First-principles data

With DFT (r2SCAN), we obtain for Zr4Ru2N (space group Fd-3m) a lattice constant a of 12.37 Å. Experimentally, it has a = 12.3 Å (eta (filled Ti2Ni type)).
With DFT-PBE, we obtain for P substituting for S in a sheet of TiS2 (1 in 24) a lattice constant a of 3.403 Å, a height between the outermost atoms of 2.920 Å, a mean distance from the doped site to its 3 nearest neighbours of 2.433 Å and a change in area per atom of -0.515 %.
Calculations on Fe substituting for Ti in BaTiO3 (space group Pmm2) (under -3% of biaxial strain in the (100) plane, 1 in 8) with DFT-PBEsol yield a lattice constant a of 3.844 Å, a lattice constant b of 4.066 Å, a lattice constant c of 3.939 Å, a mean distance from the doped site to its 6 nearest neighbours of 1.965 Å and a change in volume per atom of 0.453 %.
With DFT (r2SCAN), we obtain for Na₄FeO₄ (space group P1̄, #2) a lattice constant a of 5.707 Å, a lattice constant b of 5.720 Å and a lattice constant c of 8.108 Å.
Calculations on a sheet of Bi2Sb2SeS3Te2 with DFT-PBE yield a lattice constant a of 4.146 Å, a lattice constant b of 7.181 Å and a height between the outermost atoms of 7.177 Å.
Calculations on CaPbTe₂ (space group R3̄m, #166) with DFT-PBEsol yield a lattice constant a of 4.507 Å, a lattice constant c of 22.26 Å, a density of 6.391 g/cm³, a mean distance to the nearest neighbour of 3.180 Å and a shortest distance between two atoms of 3.163 Å.
With DFT-PBEsol, we obtain for ordered Mg₀.₁₂₅Zn₀.₈₇₅O (space group P3m1, #156) a lattice constant a of 3.238 Å and a lattice constant c of 20.77 Å.
With DFT-PBE, we obtain for Ag substituting for Ge in GeFe2O4 (space group Fd-3m) (1 in 4) a lattice constant a of 8.561 Å, a mean distance from the doped site to its 4 nearest neighbours of 2.190 Å and a change in volume per atom of 3.858 %.
Calculations on PdSeS (space group P2₁2₁2₁, #19) with DFT-PBEsol yield a lattice constant a of 5.594 Å, a lattice constant b of 5.702 Å and a lattice constant c of 7.550 Å.
With DFT-PBEsol, we obtain for a Bi-for-Sb substitution in MnCuSb (space group F4̄3m, #216) (1 in 8) (remark: not the ground state) a lattice constant a of 5.996 Å, a mean distance from the doped site to its 4 nearest neighbours of 2.648 Å and a change in volume per atom of 1.168 %.
Calculations on a N-for-C substitution (site 1 of 2) in SiC (space group Cmc2₁, #36) (under +2% of biaxial strain in the (11-20) plane, 1 in 16) with DFT-PBEsol yield a lattice constant a of 3.050 Å, a lattice constant b of 5.441 Å, a lattice constant c of 10.28 Å, a mean distance from the doped site to its 4 nearest neighbours of 1.943 Å and a change in volume per atom of -0.377 %.
Calculations on ordered Sn₀.₂Si₀.₈C (space group I4̄m2, #119) with DFT-PBE yield a lattice constant a of 3.188 Å and a lattice constant c of 22.70 Å.
With DFT-PBE, we obtain for a Zn-for-Co substitution in B2 CoFe (space group Pm3̄m, #221) (1 in 16) a lattice constant a of 2.847 Å, a mean distance from the doped site to its 8 nearest neighbours of 2.510 Å and a change in volume per atom of 0.546 %.
Calculations on Ni₂InSb (space group Pmn2₁, #31) with DFT-PBEsol yield a lattice constant a of 3.837 Å, a lattice constant b of 6.116 Å, a lattice constant c of 5.469 Å, a density of 9.160 g/cm³, a mean distance to the nearest neighbour of 2.561 Å and a shortest distance between two atoms of 2.514 Å.
With DFT (r2SCAN), we obtain for TiMo₇N₈ (space group P3m1, #156) a lattice constant a of 5.742 Å and a lattice constant c of 5.599 Å.
Calculations on AuCu₄ (space group R3̄m, #166) with DFT (LDA) yield a lattice constant a of 2.644 Å, a lattice constant c of 30.58 Å, a density of 12.14 g/cm³, a mean distance to the nearest neighbour of 2.489 Å and a shortest distance between two atoms of 2.451 Å.
With DFT-PBEsol, we obtain for PbCd₅Se₅Te (space group Cm, #8) a lattice constant a of 14.94 Å, a lattice constant b of 4.406 Å, a lattice constant c of 12.62 Å, a density of 5.945 g/cm³, a mean distance to the nearest neighbour of 2.667 Å and a β of the conventional cell of 119.8 °.
With DFT-PBEsol, we obtain for a 2D slab of WTe₂ a lattice constant a of 3.495 Å and a height between the outermost atoms of 3.622 Å.
With DFT-PBEsol, we obtain for a Sn-for-Al substitution (next to 6 Al, 2 Cu, 2 Mo and 2 Ta) in TaMoCuAl₅ (space group P4/mmm, #123) (1 in 20) a lattice constant a of 3.798 Å, a lattice constant c of 8.368 Å, a mean distance from the doped site to its 12 nearest neighbours of 2.846 Å and a change in volume per atom of 1.166 %.
With DFT (r2SCAN), we obtain for B substituting for C in Zr2AlC MAX phase (space group P63/mmc) (25% B) a lattice constant a of 3.340 Å, a lattice constant c of 14.65 Å, a mean distance from the doped site to its 6 nearest neighbours of 2.349 Å and a change in volume per atom of 1.772 %.
Calculations on a Cl-for-Se substitution in ordered Cd₀.₅Hg₀.₅Se₀.₅Te₀.₅ (space group R3m, #160) (1 in 7) with DFT-PBE yield a lattice constant a of 4.580 Å, a lattice constant c of 22.48 Å, a mean distance from the doped site to its 4 nearest neighbours of 3.051 Å and a change in volume per atom of 2.303 %.
With r²SCAN+D3(BJ), we obtain for an As-for-S substitution (site 5 of 8) in NbWMo₂S₈ (space group P1, #1) (1 in 24) a lattice constant a of 3.229 Å, a lattice constant b of 7.063 Å, a lattice constant c of 9.571 Å, a mean distance from the doped site to its 3 nearest neighbours of 2.530 Å and a change in volume per atom of -0.186 %.
Calculations on GeHf₅N₈ (space group Pm, #6) with DFT-PBEsol yield a lattice constant a of 7.976 Å, a lattice constant b of 3.470 Å and a lattice constant c of 8.480 Å.
Calculations on a Ga-for-Pb substitution in PbMgSeTe (space group R3m, #160) (1 in 7) with DFT (r2SCAN) yield a lattice constant a of 4.219 Å, a lattice constant c of 21.33 Å, a mean distance from the doped site to its 6 nearest neighbours of 3.130 Å and a change in volume per atom of -1.231 %.